Calculated properties

compound	system	theory	remark	result
amorphous In-Ga mixed oxide with a molar In-to-Ga ratio of 1:5	O atom (bonded to 1 In and 3 Ga; 2.65 Å from the defect) at an O vacancy holding one H (charge +1; as H on metal; the missing O was bonded to 3 Ga; nearest metals Ga at 1.9 Å, Ga at 2.1 Å, Ga at 2.3 Å, In at 3.0 Å and Ga at 3.4 Å)	r2SCAN meta-GGA	not checked against measurements; a learned potential made the glass; without the cell's charged background, about 0.2 eV higher per unit of positive charge; with the core hole its sign may differ	initial-state O 1s core-level shift (CLS) from the mean O binding energy in the defect-free film 0.28 eV; initial-state oxygen 1s core-electron binding energy minus that of the same atom without the defect 0.10 eV
OH-terminated amorphous SiO$_2$ (4.1 OH nm⁻²)	reaction C5H9O2* + H2O → tBuCOOH + OH* at a full inhibitor layer of pivalic acid (bound by tBuCOOH + OH* → C5H9O2* + H2O; 2.8 per nm²), 1.45 nm² supercell, gas pressure 10 Pa	transition-state theory on ωB97M-V//r2SCAN+rVV10	r2SCAN+rVV10 missed its lab check on layers' densities and losses; one patch of a glass that a learned potential made; the slab has a lower form	E$_a$,des of the gaseous product at 250 °C (Arrhenius) 0.57 eV; 250 °C desorption rate constant of the gaseous product, as log10(k/s⁻¹) 11.1
p(2×1)-O/Mo(110) (0.5 ML, threefold hollow)	surface Mo atom (bonded to 2 O, H and 10 Mo; 1.1 Å below the adsorbate-free surface's top heavy atom; one of 2 alike) beside reacted AsH3 (split into AsH (on Mo) and 2 × H (on Mo)), areal coverage of 0.89 per square nanometer	PBEsol ΔSCF on r2SCAN+rVV10 geometries	its lab check passed, but had no case like this; other products may be lower	Mo 3d5/2 binding energy (referenced to the Fermi level, calibrated to one measured line) 228.28 eV; molybdenum 3d5/2 core-electron binding energy shift (ΔCEBE) from the same level in the substrate 0.38 eV
Σ9 (7 7 10)/(-1 -1 14)[1-10] asymmetric tilt grain boundary in bcc W	-	LAK + Landauer transport	the same calculation in r2SCAN missed its lab check	areal resistance 2.03 fΩ m²; mean reflection coefficient for electrons arriving from the (7 7 10) grain 59.3 %; mean reflection coefficient for electrons arriving from the (-1 -1 14) grain 61.8 %; Landauer conductance per unit cross-sectional area 0.2981 ×10¹⁵ S/m²